Computed values

PET-OMat-S (machine-learned potential) predicts that PdCoIn4 (P4/mmm) has a wavenumber of the lowest-lying optical phonon at the Brillouin zone centre (negative if imaginary) of 37.23 1/cm. DFT-r2SCAN predicts that InAlGaPdIr2Ta3 (Pm) (uniaxial strain ε = +1.5% along [001]) has a cell length a of 7.547 angstrom, a lattice constant b of 2.918 angstrom, a c-axis length of 7.700 angstrom, a theoretical density of 14.12 g/cc, a mean nearest-neighbor separation of 2.665 angstrom and a d_min(In–first shell) of 2.704 angstrom. DFT-r2SCAN gives Nb6V (R-3) (+1.5% biaxial strain in the (0001) plane) a density of states within about 0.2 eV of the Fermi energy of 1.479 states/eV per atom, a strain-induced change in total energy of 3.496 meV atom⁻¹ and a mean biaxial stress (tension positive) of 1.554 GPa. SevenNet-l3i5 (machine-learned potential) gives AuMn5 (P-62m) an enthalpy of formation of 0.29 eV/atom. DFT-r2SCAN predicts that GaBAl3O8 (Cm) has a mean distance d_avg of the 4 nearest atoms from the B site of 1.740 angstrom. DFT-r2SCAN gives In2AlSb3 (Imm2) (uniaxial strain ε = -1% along [100]) a cell length a of 5.918 angstrom, a lattice constant b of 35.36 angstrom, a c-axis length of 6.091 angstrom, a theoretical density of 6.482 g/cc, a mean nearest-neighbor separation of 2.916 angstrom and a d_min(Al–first shell) of 2.809 angstrom. WC predicts that SnHgAs (C2) has a density of states within about 0.2 eV of the Fermi energy of 0.389 states/eV per atom. rigid-ion Morse (force field) gives TiAl2BaO6 (R3) (ordered, space group R3, 33% unlike pairs) a volume per atom of 13.9 Å3/atom.